HSE06 hybrid DFT gives the Cd_Ga–Mg_Ga pair in zinc-blende GaP [F-43m] (charge -1, spin 1/2, about Cs symmetry, nucleus: Cd with 4 P at 2.48 to 2.52 Å, part of the defect, 2.52 Å from the atom with the most spin) (remark: the isotropic part lacks core polarization) an isotropic hyperfine parameter a(¹¹¹Cd) of 159 MHz and an anisotropic ¹¹¹Cd hyperfine coupling constant b (A∥ = a + 2b) of -31.0 MHz.